First-principles data

According to r²SCAN, a (001)-oriented ZrNbSn surface (space group I4/mmm) has an E_surf of 1.26 J/m². According to r²SCAN, a (103)-oriented SrCd2O3 surface (space group Immm) (remark: may be polar) has an E_surf of 0.99 J/m².